{"formula": "KGeO₆I", "sg": "#149", "xc": "PBEsol", "remark": "doubtful", "hole mass (harmonic mean over directions) [m_e]": 5.253}
{"formula": "Al₃PAs₂", "sg": "#186", "xc": "r²SCAN", "hole mass (harmonic mean over directions) [m_e]": 0.357}
{"formula": "Ba₂WMoO₈", "sg": "#82", "xc": "mBJ", "remark": "doubtful", "hole mass (harmonic mean over directions) [m_e]": 4.073}
{"formula": "CaHgC₄N₄S₄", "sg": "#82", "xc": "r²SCAN", "remark": "doubtful: two programs disagree under PBEsol", "hole mass (harmonic mean over directions) [m_e]": 3.326}
{"formula": "Sr₃CaPb₂Sn₂O₁₂", "sg": "#1", "xc": "HSE06", "remark": "doubtful", "hole mass (harmonic mean over directions) [m_e]": 0.960}
{"formula": "ZnTaVO6", "sg": "P1", "xc": "HLE16", "remark": "doubtful", "hole mass (harmonic mean over directions) [m_e]": 5.963}
{"formula": "CaInGeH", "sg": "#156", "xc": "LAK", "hole mass (harmonic mean over directions) [m_e]": 0.462}
{"formula": "AlSiTe", "sg": "#166", "xc": "rev-vdW-DF2", "hole mass (harmonic mean over directions) [m_e]": 0.298, "shear modulus (Hill average) [GPa]": 21.99, "Young's modulus (Hill average) [GPa]": 53.97, "elastic constant C11 [GPa]": 94.67, "elastic constant C12 [GPa]": 24.96}
{"formula": "In₂Ga₅AlP₈", "sg": "#156", "xc": "MS0", "hole mass (harmonic mean over directions) [m_e]": 0.362}
{"formula": "lanthanum lutetium oxide", "sg": "#187", "xc": "WC", "hole mass (harmonic mean over directions) [m_e]": 1.697}
{"formula": "Sc₂Al₃N₅", "sg": "#44", "xc": "PBEsol", "remark": "doubtful", "hole mass (harmonic mean over directions) [m_e]": 4.143}
{"formula": "Zn2Hg2SSe2Te", "sg": "Pmm2", "xc": "r²SCAN", "remark": "doubtful", "hole mass (harmonic mean over directions) [m_e]": 0.101}
{"formula": "LuSc₂Ga₂N₅", "sg": "#166", "xc": "r²SCAN", "hole mass (harmonic mean over directions) [m_e]": 0.627}
{"formula": "CsTlK₂I₄", "sg": "#10", "xc": "PBEsol", "remark": "doubtful", "hole mass (harmonic mean over directions) [m_e]": 2.117}
{"formula": "caesium lithium sulphate", "sg": "#216", "xc": "r²SCAN+D4", "remark": "doubtful", "hole mass (harmonic mean over directions) [m_e]": 2.838}
{"formula": "n = 2 Ruddlesden–Popper Ba₃Hf₂S₇", "xc": "TASK", "hole mass (harmonic mean over directions) [m_e]": 0.879}
{"formula": "SrAl₂SnO₆", "sg": "#146", "xc": "r²SCAN", "remark": "doubtful", "hole mass (harmonic mean over directions) [m_e]": 3.931}
{"formula": "Ag₂Zn₂TeO₆", "sg": "#12", "xc": "r²SCAN", "hole mass (harmonic mean over directions) [m_e]": 1.644, "shear modulus (Hill average) [GPa]": 24.78, "Young's modulus (Hill average) [GPa]": 67.12, "Poisson's ratio (Hill average)": 0.354, "longitudinal speed of sound in a polycrystal [km/s]": 4.214}
{"formula": "K₂H₂S", "sg": "#15", "xc": "r²SCAN", "remark": "doubtful: two programs disagree under PBEsol", "hole mass (harmonic mean over directions) [m_e]": 3.498}
{"formula": "K₂HfH₆", "sg": "#189", "xc": "TM", "hole mass (harmonic mean over directions) [m_e]": 2.513}
{"formula": "ZnTlAlSe₂STe", "sg": "#1", "xc": "PBEsol", "hole mass (harmonic mean over directions) [m_e]": 0.204, "shear modulus (Hill average) [GPa]": 18.49, "Young's modulus (Hill average) [GPa]": 47.44, "highest zone-centre vibration of the computed cell [cm⁻¹]": 404.2, "energy of mixing from ZnTlAlSe3Te and ZnTlAlS3Te in the P1 structure [meV/atom]": -1.485, "Poisson's ratio (Hill average)": 0.283}
{"formula": "Cs4BeAs2", "sg": "R-3m", "xc": "PBEsol", "hole mass (harmonic mean over directions) [m_e]": 1.065, "shear modulus (Hill average) [GPa]": 6.52, "Young's modulus (Hill average) [GPa]": 16.94, "elastic constant C11 [GPa]": 24.17, "elastic constant C12 [GPa]": 11.35}
{"formula": "Au₂InAlS₂Se₂", "sg": "#5", "xc": "MVS", "hole mass (harmonic mean over directions) [m_e]": 1.127}
{"formula": "MgZn₃Se₄", "sg": "#215", "xc": "r²SCAN", "hole mass (harmonic mean over directions) [m_e]": 0.340}
{"formula": "Li₂CaGeSe₂S₂", "sg": "#42", "xc": "r²SCAN+SOC", "hole mass (harmonic mean over directions) [m_e]": 0.686}
{"formula": "HgPbZn₃S₃Te₂", "sg": "#8", "xc": "r²SCAN+rVV10", "hole mass (harmonic mean over directions) [m_e]": 0.365}
{"formula": "Fr₄BiAsP₄", "sg": "#42", "xc": "r²SCAN", "hole mass (harmonic mean over directions) [m_e]": 0.741}
{"formula": "Li4TeS3", "sg": "P1", "xc": "r²SCAN", "hole mass (harmonic mean over directions) [m_e]": 0.867, "highest zone-centre vibration of the computed cell [cm⁻¹]": 459.1, "energy of mixing from LiS and LiTe in the P-1 structure [meV/atom]": 29.61}
{"formula": "Pb₂CdS₂Se", "sg": "#156", "xc": "rev-vdW-DF2", "hole mass (harmonic mean over directions) [m_e]": 0.417}
{"formula": "Na₂AcYTe₃S", "sg": "#6", "xc": "r²SCAN", "hole mass (harmonic mean over directions) [m_e]": 0.506, "highest zone-centre vibration of the computed cell [cm⁻¹]": 219.3, "energy of mixing from Na2AcYS4 and Na2AcYTe4 in the P2/m structure [meV/atom]": 35.95}
{"formula": "LiMgTeI", "sg": "#156", "xc": "r²SCAN", "remark": "doubtful", "hole mass (harmonic mean over directions) [m_e]": 0.522}
{"formula": "MgCd₂STe₂", "sg": "#119", "xc": "PBEsol", "hole mass (harmonic mean over directions) [m_e]": 0.271, "shear modulus (Hill average) [GPa]": 13.52, "Young's modulus (Hill average) [GPa]": 36.87, "elastic constant C11 [GPa]": 69.58, "elastic constant C12 [GPa]": 27.30}